Calculated properties

Compound; Space group; Case; measured; Method; Remark; Result
orthorhombic Sr₂Ir₃AuGa₄; #21; lead atom occupying a gallium lattice site (Pb(Ga)) (site 1 of 3), sublattice concentration 1/12; -; BEEF-vdW; doubtful: it includes the strain energy of another functional's geometry; substitution energy 1.42 eV
SnGeSb₄Te₈; -; bismuth atom occupying a tellurium lattice site (Bi(Te)) (site 1 of 4) in a sheet, sublattice concentration 1/16; -; GGA-PBEsol; -; substitution energy 1.06 eV
Au2CuZn4; R-3m; (0001) surface, 20.4 Å film; -; HSEsol; -; computed band gap 0.00 eV
trigonal Zr₃TiAs₄; #156; -; -; LDA; -; density of states within about 0.4 eV of the Fermi level 0.419 states/eV per atom
rhombohedral W₆Ni₇; #166; -; -; r2SCAN+rVV10; -; density of states within about 0.4 eV of the Fermi level 1.010 states/eV per atom
Ba4P2S; I41/amd; neutral Ba vacancy, 28-atom cell, from the pure elements; -; HSE06; doubtful: it includes the strain energy of another functional's geometry; formation energy 4.77 eV
hexagonal YRu₂; #194; -; band gap = 0 eV (C14, a metal, no gap); HSE06; -; computed band gap 0.00 eV
orthorhombic MgAuO₂; #65; -; -; r²SCAN; -; elastic Debye temperature 379.2 K
VZn2Ga; P4/mmm; neutral Ga vacancy, 32-atom cell; -; GGA-PBEsol; -; density of states within about 0.4 eV of the Fermi level 0.439 states/eV per atom
FeB; Pnma; -; saturation moment per atom = 0.56 μB (FeB type, bulk magnetic measurements); r²SCAN; -; net magnetic moment 0.90 μB/atom
tetragonal manganese disilicide; #139; (001) slab, 3.7 Å thin film; -; HISS; doubtful: it includes the strain energy of another functional's geometry; surface energy 1.07 J/m2
tetragonal Mg₃ScPt₁₂; #123; neutral platinum vacancy (V(Pt)) (site 2 of 5), 32-atom cell, chemical potentials of the pure elements; -; SevenNet-l3i5 (machine-learned potential); -; formation energy 1.55 eV
tetragonal Ti₂RhPtCu₂Al₂; #115; gallium atom occupying a platinum lattice site (Ga(Pt)), sublattice concentration 1/4; -; GGA-PBEsol; -; density of states within about 0.4 eV of the Fermi level 0.510 states/eV per atom
rhombohedral Al₇P₃As₄; #160; neutral arsenic-on-aluminum antisite defect (As(Al)) (site 1 of 7), 42-atom cell, chemical potentials of the pure elements; -; SevenNet-0+D3(BJ) (machine-learned potential); -; formation energy 1.46 eV
tetragonal MnAgAl₂; #123; neutral manganese-on-silver antisite defect (Mn(Ag)), simulation box of 32 atoms; -; vdW-DF2; -; "density of states within about 0.4 eV of the Fermi level 0.490 states/eV per atom; spin polarisation near the Fermi level -24.02 %; net spin moment of the cell 18.11 μB; largest spin moment on one atom 2.192 μB"
orthorhombic Hf₆CN₅; #65; (010) slab, 6.8 Å thin film; -; HSE06; -; computed band gap 0.00 eV